First-principles data

[DD-RSH-CAM+SOC] Ag2SiTeO6 (space group R3): calculated band gap = 3.99 eV
[BEEF-vdW] orthorhombic Cd1 Cl4 Na2 (space group No. 65), in the Na₂MgCl₄ lattice: calculated band gap = 3.93 eV